Simulation summary

Within r2SCAN+rVV10 on rev-vdW-DF2 geometries, an ordered monolayer of the phosphonic acid C11H23O3P (R-PO(OH)2 → RPO3H* + H*, R = undec-10-enyl, H* on a surface anion) on pristine anatase TiO2(101) (remark: not checked against measurements; a small difference, which magnifies errors; at one density or more, protons moved, so the layer isn't quite the equation's product) is found to have a reaction energy per added molecule (on going from 3.45 to 5.17 per nm², negative if favourable) of -2.3 eV.
Within rev-vdW-DF2, an ordered monolayer of the phosphonic acid C6H2F5O3P (R-PO(OH)2 → RPO3H* + H*, R = pentafluorophenyl, H* on a surface anion) on pristine m-ZrO2(-111) (remark: not checked against measurements; a small difference, which magnifies errors; at one density or more, protons moved, so the layer isn't quite the equation's product) is found to have a reaction energy per added molecule (on going from 2.25 to 3.38 per nm², negative if favourable) of -2.7 eV.